Calculated properties

Calculations on the reaction C4H10O3P* + H2 → BuPO3H2 + H* at a full inhibitor layer of butylphosphonic acid (bound by BuPO3H2 → PC4H10O3* + ½ H2; 5.7 per nm²) on bare ruthenium(0001) (1.57 nm² surface unit cell, gas-phase pressure of 10 Pa) with transition-state theory on r²SCAN+rVV10 (remark: this method missed its lab check on layers' densities and losses; includes a rearrangement of the surface) yield an Arrhenius activation energy of the surface reaction starting from the adsorbed state at 250 °C of 0.68 eV, a log10 of the pre-exponential factor for the reaction from the adsorbed state in s⁻¹ at 250 °C of 12.2 and a log10 of the forward rate constant from the adsorbed state (s⁻¹) at 250 °C of 5.7. Calculations on the reaction O-H* + MoO2Cl2 → O-MoO2Cl* + HCl at a full inhibitor layer of CF3COOH (bound by CF3COOH + OH* → C2O2F3* + H2O; 3.4 per nm²) on non-crystalline SiO₂ with 4.1 surface OH groups per square nanometer (1.45 nm² surface unit cell, gas-phase pressure of 10 Pa) with transition-state theory on HSE06-D3(BJ)//r²SCAN+rVV10 (remark: not checked against measurements; one patch of a glass that a learned potential made; the slab has a lower form; with estimated vibrations) yield an Arrhenius activation energy of the surface reaction starting from the adsorbed state at 400 °C of 1.44 eV, a log10 of the forward rate constant from the adsorbed state (s⁻¹) at 400 °C of 0.8, a lg(k_rev/s⁻¹), T = 400 °C of 8.4 and a log10 of the reactive sticking probability at 400 °C of -13.6. With transition-state theory on r²SCAN+rVV10, we obtain for the reaction Mo(CO)6 → Mo(CO)5* + CO on TiN(111), with a full layer of F in the places of the next N (0.93 nm² cell, gas at 10 Pa) (remark: this method missed its lab check on sticking probabilities; the saddle may be that of another motion) an Arrhenius activation energy of the surface reaction starting from the adsorbed state at 250 °C of 1.58 eV, a log10 of the pre-exponential factor for the reaction from the adsorbed state in s⁻¹ at 250 °C of 14.0, a log10 of the forward rate constant from the adsorbed state (s⁻¹) at 250 °C of -1.2, a lg(k_rev/s⁻¹), T = 250 °C of 8.1 and a log10 of the reactive sticking probability at 250 °C of -14.8. With transition-state theory on rev-vdW-DF2//r²SCAN+rVV10, we obtain for the reaction N-H* + Ru(tmm)(CO)3 → N-Ru(CO)3(tmm·H)* (Ru(tmm)(CO)3 = tricarbonyl(trimethylenemethane)ruthenium) at a full inhibitor layer of benzoic acid (bound by PhCOOH + NH2* → C7H5O2* + NH3; 4.3 per nm²) on amorphous Si₃N₄ with 4.3×10¹⁴ cm⁻² NH₂ and 4.3×10¹⁴ cm⁻² NH (1.16 nm² surface unit cell, gas-phase pressure of 10 Pa) (remark: not checked against measurements; from a constrained structure, not a true saddle; its edge-sharing tetrahedra may be unusually reactive; one patch of a glass that a learned potential made; the slab has a lower form; with estimated vibrations) an Arrhenius activation energy of the surface reaction starting from the adsorbed state at 250 °C of 5.07 eV, a log10 of the forward rate constant from the adsorbed state (s⁻¹) at 250 °C of -35.6 and a log10 of the reactive sticking probability at 250 °C of -50.0. Calculations on the reaction OH* + AcOH → OAc* + H2O (AcOH = acetic acid) on non-crystalline HfO₂ with 6.7 surface OH groups per square nanometer (1.19 nm² surface unit cell, gas-phase pressure of 10 Pa) with transition-state theory on rev-vdW-DF2//r²SCAN+rVV10 (remark: this method missed its lab check on sticking probabilities; one patch of a glass that a learned potential made; with estimated vibrations) yield an Arrhenius activation energy of the surface reaction starting from the adsorbed state at 250 °C of 0.20 eV, a log10 of the forward rate constant from the adsorbed state (s⁻¹) at 250 °C of 11.3 and a log10 of the reactive sticking probability at 250 °C of 0.0. With transition-state theory on optB88-vdW//r²SCAN+rVV10, we obtain for the reaction [C6H6N]* + W(CO)6 → [C6H6N]W(CO)5* + CO at a full inhibitor layer of aniline (bound by aniline + OH* → C6H6N* + H2O; 4.5 per nm²), less one molecule per cell, on amorphous Al2O3 with 7.2 OH per nm² (1.11 nm² cell, gas at 10 Pa) (remark: not checked against measurements; one patch of a glass that a learned potential made; the slab has a lower form; with estimated vibrations) an Arrhenius activation energy of the surface reaction starting from the adsorbed state at 250 °C of 1.82 eV, a log10 of the forward rate constant from the adsorbed state (s⁻¹) at 250 °C of -5.4, a lg(k_rev/s⁻¹), T = 250 °C of 5.3 and a log10 of the reactive sticking probability at 250 °C of -16.9. Calculations on the reaction HfCp2Me2 → Hf(C5H5)2Me* + Me* (HfCp2Me2 = bis(cyclopentadienyl)dimethylhafnium) on bare W(110) (1.13 nm² cell, gas at 10 Pa) with transition-state theory on optB88-vdW//r²SCAN+rVV10 (remark: r2SCAN+rVV10 missed its lab check on sticking probabilities; the adsorbed molecule has a nearly broken bond) yield an Arrhenius activation energy of the surface reaction starting from the adsorbed state at 250 °C of 1.76 eV, a log10 of the forward rate constant from the adsorbed state (s⁻¹) at 250 °C of -3.6 and a log10 of the one-way (forward) rate per site in s⁻¹ at 250 °C, with no reverse reaction of -3.6.